Within LAK ΔSCF on r²SCAN geometries, a Zn atom (neighbours O at 1.83, 1.90 and 1.92 Å; nearest metal Zn at 2.83 Å; 2.49 Å from the defect) at an O vacancy (charge +2; the missing O was bonded to 2 In and 2 Zn; nearest metals Zn at 1.9 Å, In at 2.2 Å, In at 2.3 Å, Zn at 2.5 Å and In at 3.6 Å) in amorphous 3:1:2 indium-gallium-zinc oxide (remark: not checked against measurements; a learned potential made the glass; without the cell's charged background, about 0.2 eV higher per unit of positive charge) is found to have a core-level Zn 2p binding-energy shift (relative to its element's mean in the defect-free film) of 0.51 eV.

The reaction H* + H* → H2(g) (recombinative desorption) at the two atoms of one dimer (Si-H and Si-H) on otherwise clean Si(001)-(2×1) with one subsurface C atom directly below the reaction site (surface cell area 2.36 nm²) was studied in RPBE//r²SCAN+rVV10 (remark: r2SCAN+rVV10 missed its lab check on barriers; a lower path may exist), where its activation barrier equals 2.50 eV and its reverse barrier (from the adsorbed products) equals 0.61 eV.

Within r²SCAN on r²SCAN+rVV10 geometries, one CO2 molecule in carbon-doped oxide (SiCOH) with two CH3 for every three Si (amorphous Si27C18O45H54 model) (single-cell bottleneck, center-to-nearest-atom distance 1.94 Å in the pristine glass, closest approach 2.41 Å between O and H) (remark: not checked against measurements; the glass is a bond-switching model; what the saddle joins is unconfirmed; the top is approximate, as no saddle converged) is found to have a barrier to permeation (highest point of the easiest path through the glass, relative to the free gas) of 0.06 eV and a barrier to diffusion (highest point of the easiest path through the glass, relative to the lowest site) of 0.14 eV.

the gas-phase dissociative ionization e⁻ + GaMe2(iPr) → GaMe(iPr)⁺ + CH3 + 2 e⁻ was studied in ωB97M-V//ωB97X-D3(BJ) (remark: not checked against measurements), where its thermochemical threshold energy at 0 K equals 8.97 eV.

Within rev-vdW-DF2, P2 adsorbate on PtSi(011) with Si termination, indexed with axes b < a < c is found to have a shortest bond from adsorbate P to surface Si of 2.22 Å, a shortest bond from adsorbate P to surface Pt of 2.53 Å and a P-P bond length within the adsorbate of 2.30 Å.

Ru(EtCp)2 adsorbed on Ir(111), with a quarter layer of O in fcc hollows (2×2) (molecular adsorption, coverage 0.98 nm⁻²) was studied in r²SCAN+rVV10 (remark: partly dissociated, with a bond stretched by over 18%), where its deformation energy of the surface equals 0.15 eV, its deformation energy of the adsorbate equals 1.93 eV, its interaction energy of the deformed adsorbate and surface equals -3.72 eV and its nonlocal dispersion term of the adsorption energy equals -1.08 eV.

Within DFT-r2SCAN, an In atom (neighbours O at 2.14, 2.14, 2.15, 2.18 and 2.22 Å; nearest metal Zn at 3.02 Å; 4.5 Å from the defect) at an O vacancy (charge +1; the missing O was bonded to 3 In and 1 Zn; nearest metals In at 2.1 Å, In at 2.3 Å, Zn at 2.6 Å, In at 2.7 Å and Zn at 2.9 Å) in amorphous 3:1:1 indium-gallium-zinc oxide (remark: not checked against measurements; a learned potential made the glass; it may ionize in a larger cell; this method's Ga and In couplings were 30 to 70% too small in two measured radicals; the isotropic part lacks core polarization; this form is never the stable one in HSE06) is found to have an isotropic ¹¹⁵In hyperfine coupling of 167 MHz, a principal ¹¹⁵In hyperfine value (smallest in size) of 166 MHz, a principal ¹¹⁵In hyperfine value (middle in size) of 167 MHz and a principal ¹¹⁵In hyperfine value (largest in size) of 167 MHz.

indium-doped silicon (Fd-3m) with a substitutional dopant concentration of 9.2×10²⁰ cm⁻³ (1.85 at.%) (regularly spaced neutral dopants, constrained to the pristine r2SCAN cell, no SO coupling) was studied in TASK on r²SCAN geometries (remark: the same calculation in HSE06 missed its lab check), where its optical effective mass (undoped host with as many holes in rigid bands) equals 0.338 m_e and its unscreened plasma energy (undoped host with as many holes in rigid bands) equals 1.93 eV.

the Σ37 (750)[001] symmetric tilt grain boundary in bcc Ta was studied in DFT-r2SCAN (remark: this method missed its lab check), where its grain boundary energy equals 1.115 J/m² and its excess volume per area equals 0.15 Å.

A Hf atom (bonded to 4 Cl, and to 2 Ru of the surface) of intact adsorbed HfCl4 on bare Ru(0001) (coverage 0.99 per nm²) was studied in PBEsol ΔSCF on r²SCAN+rVV10 geometries (remark: not checked against measurements; less sure for a transition metal in a compound), where its core-level Hf 4f7/2 binding-energy shift (relative to Hf bonded to 4 Cl in gaseous HfCl4, after adding the adsorbate-free surface's work function) equals -3.37 eV.

Within HSE06 on r²SCAN geometries, a Ga atom (neighbours O at 1.87, 1.91, 1.93, 2.06 and 2.11 Å; nearest metal Zn at 2.91 Å; 2.4 Å from the defect) at an O vacancy holding one H (charge 0; as H on metal; the missing O was bonded to 2 Ga and 2 Zn; nearest metals Zn at 1.9 Å, Zn at 2.0 Å, Ga at 2.4 Å, Ga at 2.4 Å and Zn at 3.1 Å) in a-GaZnO (Ga:Zn = 1:1) (remark: not checked against measurements; a learned potential made the glass; this method's Ga and In couplings were 30 to 70% too small in two measured radicals; the isotropic part lacks core polarization; this form is never the stable one in HSE06) is found to have an isotropic ⁶⁹Ga hyperfine coupling of 52.0 MHz, a principal ⁶⁹Ga hyperfine value (smallest in size) of 47.3 MHz, a principal ⁶⁹Ga hyperfine value (middle in size) of 48.2 MHz and a principal ⁶⁹Ga hyperfine value (largest in size) of 60.6 MHz.

β-Ga2O3 (C2/m) with Mo on 1.67% of the Ga sites (6.3×10²⁰ cm⁻³) (periodic array of neutral dopants, site beside 6 O, at the undoped r2SCAN lattice, no spin-orbit coupling) was studied in DFT-r2SCAN (remark: not checked against measurements), where its calculated mean energy of the lowest majority-spin Mo d level in the gap (above the valence band edge) equals 2.27 eV, its calculated bottom of the lowest majority-spin Mo d level in the gap (above the valence band edge) equals 2.27 eV, its calculated top of the lowest majority-spin Mo d level in the gap (above the valence band edge) equals 2.27 eV, its filling of the lowest majority-spin Mo d level in the gap equals 100 % and its share on Mo of the lowest majority-spin Mo d level in the gap equals 82 %.

Within RPBE on r²SCAN+rVV10 geometries, a shorted capacitor of wurtzite Al0.75Sc0.25N (0001) between N-ended TaN(111) electrodes (8 cation planes thick, ordered alloy with zigzag chains of the rarer cation, rock-salt TaN strained to fit the film, abrupt single-domain model) (remark: not checked against measurements; an electrode reconstructed) is found to have an out-of-plane electric field in the film (negative if it opposes the polarization) of 2.2 MV/cm.

the vapor-phase elimination of atomic H from MoH2F to give MoHF was studied in B2GP-PLYP-D3(BJ)//ωB97X-D3(BJ) (remark: not checked against measurements), where its bond dissociation energy at 0 K equals 2.51 eV.

A C atom (bonded to 3 H and C; one of 6 alike) of intact adsorbed SiH2(NHtBu)2 on pristine α-Al2O3(0001) (adsorbate coverage of 0.73 per nm²) was studied in r²SCAN on r²SCAN+rVV10 geometries (remark: partly dissociated, with a bond stretched by over 18%; a bond of the surface opens), where its Bader charge of C (ground state) equals -0.02 e, its Bader charge of C (with the core hole, counting its charge) equals -1.10 e, its adsorbate's gain of Bader electrons with the core hole (which overstates the charge transfer) equals 0.08 and its range of the initial-state C 1s shifts over the like atoms (highest less lowest) equals 0.41 eV.

the reaction Ti(N(CH3)2)(Cp)* → Ti(Cp)* + N(CH3)2* on Al-terminated γ-TiAl(110) was studied in rev-vdW-DF2 (remark: this method missed its lab check), where its activation barrier from the adsorbed reactant equals 0.97 eV.

The reaction HfCl4 → HfCl3* + Cl* at a full inhibitor layer of (dimethylamino)trimethylsilane (bound by SiMe3(NMe2) + H* → SiC3H9* + C2H7N; 2.8 per nm²), less one molecule per cell, on Cu2O(100) model of the Cu native oxide, with 5.6 bridging OH sites per nm² (1.43 nm² surface unit cell) was studied in r²SCAN+rVV10 (remark: not checked against measurements), where its reaction energy (from the separated reactants to the adsorbed products) equals -1.93 eV.

An O atom (bonded to 1 In, 1 Ga and 2 Zn; 2.78 Å from the defect) at an O vacancy (charge +2; the missing O was bonded to 1 In and 3 Zn; nearest metals In at 2.0 Å, Zn at 2.4 Å, Zn at 2.4 Å, Zn at 2.5 Å and Zn at 3.1 Å) in amorphous 1:1:4 indium-gallium-zinc oxide was studied in DFT-r2SCAN (remark: such values missed their lab check; a learned potential made the glass), where its quadrupole coupling C_Q of ¹⁷O equals 3.53 MHz and its field-gradient asymmetry η equals 0.74.

Be4B [P4/nmm] (r2SCAN structure) was studied in DFT-PBEsol, where its ballistic conductance per area (across the (001) plane) equals 0.303 ×10¹⁵ S/m², its ballistic conductance per area (across the (100) plane) equals 0.598 ×10¹⁵ S/m², its ballistic conductance per area (across the (110) plane) equals 0.597 ×10¹⁵ S/m², its ballistic conductance per area (across the (101) plane) equals 0.575 ×10¹⁵ S/m² and its ballistic conductance per area (across the (111) plane) equals 0.577 ×10¹⁵ S/m².

gaseous Ga(O)H⁻ (doublet, anion of: hydridooxogallium) was studied in ωB97X-D3(BJ), where its Ga-O distance equals 1.715 Å, its Ga-H distance equals 1.660 Å and its H-Ga-O angle equals 124 degrees.

the isolated neutral N–Ne diatomic system (spin-polarized (unrestricted), lowest state found) was studied in scalar-relativistic r²SCAN, where its net number of unpaired spins (1.3 Å apart) equals 1, its net number of unpaired spins (1.4 Å apart) equals 1, its net number of unpaired spins (1.5 Å apart) equals 3, its net number of unpaired spins (1.6 Å apart) equals 3, its net number of unpaired spins (1.8 Å apart) equals 3 and its net number of unpaired spins (2 Å apart) equals 3.

Within HISS + transition-state theory with a kT/h prefactor, an O vacancy near the interface of amorphous HfO2 on amorphous InGa3Zn2O8 (2.6 Å into the amorphous InGa3Zn2O8 from interface 2, total charge +1, reaction: H in the O vacancy → the vacancy + H on a nearby anion) (remark: one path at one site in one model; not checked against measurements) is found to have a log10 of the zero-point-corrected forward rate per second (at 125 °C) of -8.1 and a log10 of the zero-point-corrected forward rate per second (at 400 °C) of 0.7.

The reaction O(surface) + 2 HF(g) → 2 F(surface) + H2O(g) on low-quartz SiO2(0001), initially bare with surface Si-O-Si linkages, after 1.4 O per square nanometer are each substituted with 2 F (surface unit cell of 1.44 nm²) was studied in HSE06//r²SCAN+rVV10 (remark: not checked against measurements), where its mean reaction energy (from zero up to this coverage) equals -1.66 eV and its mean reaction energy (from 0.7 per nm² up to this coverage) equals -1.59 eV.

Within rev-vdW-DF2, an ordered monolayer of the carboxylic acid C19H38O2 (R-COOH → RCOO* + ½ H2, R = octadecyl) on clean Ag(111) (remark: this kind of calculation missed its lab check) is found to have a packing density with the lowest energy per molecule (out of 3.97, 4.63 and 5.56) of 5.56 molecules/nm².

Within RPBE, interstitial Al in Al8Mo3 [C2/m] (cell with β = 101°) (remark: not checked against measurements) is found to have an effective formation energy (stoichiometric crystal at 300 °C) of 3.64 eV.

Within ωB97M-V//r²SCAN+rVV10, the reaction Mg* + MoF6(g) → [1 Mo in Mg's place, with 4 F adsorbed]* + MgF2(g) at a top Mg atom (originally bonded to 5 O) on bare MgO(100) (1.41 nm² cell) (remark: not checked against measurements) is found to have a reaction energy of the conversion of -2.34 eV.

Within rev-vdW-DF2, CH2OH adsorbed on Rh(111) with an Cl precoverage of 7.0 nm⁻² (1.01 nm² surface supercell) is found to have a shortest bond from adsorbate C to surface Rh of 2.09 Å, a shortest bond from adsorbate O to surface Rh of 2.16 Å, a C-H bond length within the adsorbate of 1.10 Å, a C-O bond length within the adsorbate of 1.43 Å and a O-H bond length within the adsorbate of 1.00 Å.

the reaction of [Ru(H2O)6]³⁺ with C6H5O⁻ in water to give [Ru(C6H5O)(H2O)5]²⁺ and H2O (ligand, in any protonation state: phenolate) was studied in ωB97M-V/SMD//B3LYP-D4 with no outer waters (remark: this method missed its lab check; the method's mean absolute error on like measurements is 8.1 log units), where its log10 of the binding constant at 25 °C equals 21.9 and its standard Gibbs energy of reaction at 25 °C equals -124.9 kJ/mol.

the gas-phase dissociative electron attachment e⁻ + SnCl3(OiPr) → SnCl3⁻ + OiPr was studied in ωB97M-V//ωB97X-D3(BJ) (remark: not checked against measurements), where its thermochemical threshold energy at 0 K equals -0.94 eV.

aqueous [NbF5(OH)]⁻ (octahedral, singlet) was studied in ωB97M-V/SMD//B3LYP-D4 with no outer waters, where its HOMO energy equals -12.119 eV, its LUMO energy (may be a diffuse state) equals 0.247 eV, its continuum solvation energy equals -233.7 kJ/mol and its dipole moment (about the center of mass) equals 5.73 D.

RuO4 adsorbed on a full inhibitor layer of pyridine (bound by pyridine → C5H4N* + ½ H2; 4.5 per nm²), less one molecule per cell, on TiN (100), bare (1.78 nm² surface unit cell) was studied in r²SCAN+rVV10 (remark: its electronic state is in doubt), where its shortest distance from the molecule's O to the surface's Ti equals 1.81 Å, its height of the precursor's Ru above the undisturbed layer's top heavy atom equals -2.1 Å and its net Bader charge of the adsorbed molecule equals -2.23 e.

an interstitial Mo atom in porous organosilicate glass (SiCOH) with two methyls per three Si atoms (q = 0, mean over supercells) was studied in HSE06 on r²SCAN geometries (remark: not checked against measurements; the glass is a bond-switching model; a saddle is unconfirmed), where its barrier to migrate 10 Å from its lowest site equals 2.52 eV.